Simulation summary

β-Ga2O3 / DFT-HSE06 / total magnetic moment per atom 0.0 μB per atom
Ba2Ag2NiO2Se2 in I4/mmm, (105) surface / the study of adsorption in HSE06+D4 (starting from r2SCAN's structures) / energy of adsorption of CO from the D4-corrected HSE06 hybrid functional -1.46 eV
FeZr3 in #62 / DFT-PBEsol / total magnetic moment per atom 0.0 μB per atom
V2FeMgO8 in #2 / r2SCAN+U / enthalpy of formation -2.2 eV/atom
Cs3VMo2S6O24 in #12 / r2SCAN+U / total magnetic moment per atom 0.0 μB per atom
TiMnO4 in #113 / r2SCAN+U / bulk modulus B 237 GPa
La3Pd3Sb4 in I-43d / DFT-HSE06 / computed VBM–CBM gap 0.0 eV
La2C3N6 in #167 / DFT-r2SCAN / electron effective mass m* 1.42 mₑ
La2BaSi28N40 in #1 / DFT-r2SCAN / computed VBM–CBM gap 2.9 eV
RhPd4In4Ga in R3m / HSE06+D3 / volume per atom 16 Å³/atom
Re4CN in #187 / DFT-PBEsol / total magnetic moment per atom 0.0 μB per atom
Al4LiCsSb2Te4 in #119 / DFT-HSE06 / computed smallest direct gap 1.78 eV / computed electronic band gap Eg with SOC included 1.59 eV
FeMgO2 in #141 / DFT-HSE06 / computed VBM–CBM gap 2.9 eV
Rh3RuMg8Ca3 in #139 / DFT-r2SCAN / computed VBM–CBM gap 0.0 eV
Au6V2Ti2N3 in #166 / DFT-r2SCAN / density 13.40 g cm⁻³ / decomposition energy (negative if stable) 5 meV/atom / E_coh 4.97 eV/atom / DOS at EF 0.32 per eV per atom
AgTlF2 in #166 / DFT-r2SCAN / enthalpy of formation -1.5 eV/atom